First-principles data

Si27C18O45H54 model of porous organosilicate glass (SiCOH) with two methyls for every three silicon atoms, reaction Si-O + H2S → Si-SH + H-O of one molecule with one Si-O bond, at one 1.62 Å bond picked as typical, with the attacked Si bonded to 3 O and 1 C, and the leaving O to 2 Si at an angle of 141° to the bond, in the product
functional: r2SCAN+rVV10
remark: the glass is a bond-switching model
Bader charge on Si at the site of attack: 3.00 e
atoms-in-molecules (AIM) net charge of the leaving oxygen: -1.47 e
atoms-in-molecules (AIM) net charge of the molecule's sulfur: -0.68 e
net atomic charge of the transferred H from Bader analysis: 0.65 e

borophosphosilicate glass (BPSG) with 3 B and 2 P atoms per 14 Si atoms (Si28B6P4O75 cell), reaction Si-O + CH3OH → Si-OCH3 + H-O of one molecule with one Si-O bond, at one 1.62 Å bond picked as typical, with the attacked Si bonded to 4 O, and the leaving O to 2 Si at an angle of 143° to the bond, in the product
functional: r2SCAN+rVV10
remark: the glass is a bond-switching model
Bader charge on Si at the site of attack: 3.26 e
atoms-in-molecules (AIM) net charge of the leaving oxygen: -1.46 e
atoms-in-molecules (AIM) net charge of the molecule's oxygen: -1.39 e
net atomic charge of the transferred H from Bader analysis: 0.66 e

Hf2Si2O5N2 glass, reaction Si-O + H2 → Si-H + H-O of one molecule with one Si-O bond, at one 1.66 Å bond picked as typical, with the attacked Si bonded to 2 O and 2 N, and the leaving O to 1 Si and 2 Hf at angles of 92° and 97° to the bond, with the molecule beside it, before it reacts
functional: r2SCAN+rVV10
remark: a learned potential made the glass
Bader charge on Si at the site of attack: 3.14 e
atoms-in-molecules (AIM) net charge of the leaving oxygen: -1.47 e
Bader charge on the attacking H atom of the molecule: -0.02 e
net atomic charge of the transferred H from Bader analysis: 0.00 e

CH2-bridged OSG (SiCOH) with CH2 at 25% of the bridging sites (modeled as Si32C16O48H32), reaction Si-O + H2S → Si-SH + H-O of one molecule with one Si-O bond, at one 1.62 Å bond picked as typical, with the attacked Si bonded to 3 O and 1 C, and the leaving O to 2 Si at an angle of 133° to the bond, at the transition state
functional: r2SCAN+rVV10
remark: the glass is a bond-switching model; the attacked bond doesn't fully break
Bader charge on Si at the site of attack: 3.00 e
atoms-in-molecules (AIM) net charge of the leaving oxygen: -1.49 e
atoms-in-molecules (AIM) net charge of the molecule's sulfur: -0.59 e
net atomic charge of the transferred H from Bader analysis: 0.64 e

amorphous silicon oxycarbide with 9% C and no H (modelled as Si42C10O64), reaction Si-C + HBr → Si-Br + H-C of one molecule with one Si-C bond, at one 1.89 Å bond picked as typical, with the attacked Si bonded to 3 O and 1 C, and the leaving C to 4 Si at angles of 107°, 114° and 117° to the bond, in the product
functional: r2SCAN+rVV10
remark: the glass is a bond-switching model; the molecule splits at another bond first
Bader charge on Si at the site of attack: 3.10 e
atoms-in-molecules (AIM) net charge of the leaving carbon: -2.06 e
atoms-in-molecules (AIM) net charge of the molecule's bromine: -0.64 e
net atomic charge of the transferred H from Bader analysis: -0.05 e

hydrogenated a-SiC containing 42 atom % H (Si40C44H60 supercell), reaction Si-CH3 + CH3OH → Si-OCH3 + CH4 of one molecule with one Si-CH3 bond, at one 1.89 Å bond picked for a low product, with the attacked Si bonded to 4 C, and the leaving C to 3 H and 1 Si at angles of 104°, 109° and 122° to the bond, in the product
functional: r2SCAN+rVV10
remark: the glass is a bond-switching model
Bader charge on Si at the site of attack: 2.92 e
atoms-in-molecules (AIM) net charge of the molecule's oxygen: -1.40 e

a-SiOCN (11 at.% H, Si40O40N18C10H14 supercell), reaction Si-O + HCl → Si-Cl + H-O of one molecule with one Si-O bond, at one 1.62 Å bond picked as typical, with the attacked Si bonded to 3 O and 1 N, and the leaving O to 2 Si at an angle of 120° to the bond, in the product
functional: r2SCAN+rVV10
remark: the glass is a bond-switching model; the attacked bond doesn't fully break
Bader charge on Si at the site of attack: 3.17 e
atoms-in-molecules (AIM) net charge of the leaving oxygen: -1.54 e
atoms-in-molecules (AIM) net charge of the molecule's chlorine: -0.74 e
net atomic charge of the transferred H from Bader analysis: 0.69 e